Compound  Space group  System  Theory  Remark  Typical distance from Cu to the nearest Cu [Å]  Typical distance from Cu to the nearest Hf [Å]  Typical distance from Cu to the nearest N [Å]  Typical distance from Hf to the nearest Hf [Å]  Typical distance from Hf to the nearest N [Å]  Typical distance from N to the nearest N [Å]
hafnium nitride  #225  copper atoms randomly occupying hafnium lattice sites, 12.0 defects per 100 lattice sites, i.e. 24% of the Hf sublattice  DFT (PBEsol)  the lattice partly rebuilt itself on relaxing; not fully relaxed  2.58  2.74  1.93  3.12  2.14  2.98